Computed values

When a sheet of Pt4SeS5Te2 is calculated with PET-MAD-S 1.6+D3(BJ) (machine-learned potential), the E_mix (reference: Pt2Se3Te and Pt2S3Te sheets of the same type) is 7.630 meV/atom.